Computed values

transition-state theory on HSE06-D3(BJ)//r2SCAN+rVV10 gives the reaction GeH4(g) + Cl* → GeH3* + HCl(g) (exchange with a surface group; the two bonds swap partners) at a surface Ge atom on Cl-covered Ge(001)-2×1 (2.56 nm² cell) (remark: not checked against measurements) a log10(rate/s⁻¹) per free site from the gas at 1 Torr, 300 °C of -7.8, a log10(rate/s⁻¹) per free site from the gas at 1 Torr, 400 °C of -6.2, a log10(rate/s⁻¹) per free site from the gas at 1 Torr, 500 °C of -5.0 and a log10(k/s⁻¹) from the adsorbed state at 300 °C of -0.1.

transition-state theory on r2SCAN+rVV10 predicts that the reaction GaMe3 → GaMe2* + Me* (dissociative adsorption) on clean α-quartz SiO2(0001) with its dangling bonds closed by Si-O-Si linkages (periodic cell with a 1.44 nm² cross section) (remark: this method missed its lab check on barriers; may be largely strain) has a log10(r/s⁻¹) per free site from the gas at 1 Torr and 100 °C of -36.4, a log10(r/s⁻¹) per free site from the gas at 1 Torr and 200 °C of -29.0, a log10(r/s⁻¹) per free site from the gas at 1 Torr and 300 °C of -24.2, a log10(r/s⁻¹) per free site from the gas at 1 Torr and 400 °C of -20.8, a log10(k/s⁻¹) from the adsorbed state at 100 °C of -29.7 and a log10(k/s⁻¹) from the adsorbed state at 200 °C of -21.2.

transition-state theory on rev-vdW-DF2//r2SCAN+rVV10 predicts that the etch step (*Si)(*SiH)Si(OH)2 + HF(g) → (*SiH)SiF(OH)2 + *SiH (HF breaking the Si-Si back bond; once the site has reacted with 1 H2O) on (110)-oriented silicon in which every top surface atom carries one H atom (periodic slab with a lateral area of 1.25 nm²) (remark: r2SCAN+rVV10 missed its lab check on barriers) has a log10(r/s⁻¹) for barrier crossing per vacant site from the gas at 1 Torr and 25 °C of -13.0, a log10(r/s⁻¹) for barrier crossing per vacant site from the gas at 1 Torr and 250 °C of -6.1, a log10(r/s⁻¹) for barrier crossing per vacant site from the gas at 1 Torr and 600 °C of -2.3, a log10(k/s⁻¹) for barrier crossing from the adsorbed state at 25 °C of -11.2, a log10(k/s⁻¹) for barrier crossing from the adsorbed state at 250 °C of -0.8 and a log10(k/s⁻¹) for barrier crossing from the adsorbed state at 600 °C of 4.8.